LAK predicts that monoclinic hafnium zirconate (HfZrO4) [C2/c, #15] (remark: doubtful: it includes the strain energy of another functional's geometry) has an energy difference ΔE with respect to the Pmmn ordered configuration of -1.177 meV/atom.
SCAN gives Zr2CN [P4/mmm] (remark: doubtful: it includes the strain energy of another functional's geometry) an energy difference ΔE with respect to the Pmmn ordered configuration of 2.709 meV/atom.